Calculated properties

Zr2NbCuZn2 in P4/mmm by PBEsol with the coupling to phonons -> Sommerfeld coefficient 16.89 mJ/(mol K²)
SnI2 in C2/m by r2SCAN, averaged at 300 K -> average effective mass of holes 0.64 m₀
CaPb3Te4 in Pm-3m by PET-OMAD -> thermal pressure coefficient at 300 K from a machine-learning potential 2.15 MPa/K
Cs2BaO2 in P-3m1 by HSE06 hybrid DFT -> calculated energy band gap 2.4 eV
Mg5GeSb2 in R-3m by r2SCAN+rVV10 -> formation energy per atom -0.4 eV atom⁻¹
Sc3Sb in Pm-3m by r2SCAN meta-GGA -> largest site-resolved magnetic moment 0.76 Bohr magnetons, Js 0.41 T, Fermi-level spin polarization magnitude 31 %, FM stabilisation energy against the most favourable competing order 45 meV per magnetic atom
Ge2ON2 in Cmc21 by r2SCAN+rVV10 -> maximum zone-center phonon frequency without the nonanalytic correction 911 1/cm, wavenumber of the most intense Raman band in the 120–400 cm⁻¹ region 220 1/cm, dS/dΩ of the strongest Raman line within 120–400 cm⁻¹ 354.2 10⁻⁹ per cm and steradian, differential Raman cross-section per unit volume summed over all non-LO lines between 120 and 400 cm⁻¹ 485.7 10⁻⁹ per cm and steradian, area of the most intense Raman band in the 120–400 cm⁻¹ range as a percentage of the full-spectrum area 63 %
Li2PbSn2 in Cmmm, compare: mixture by DFT-LDA -> volume in the local-density approximation 21.33 Å^3/atom, LDA formation energy -0.267 eV atom⁻¹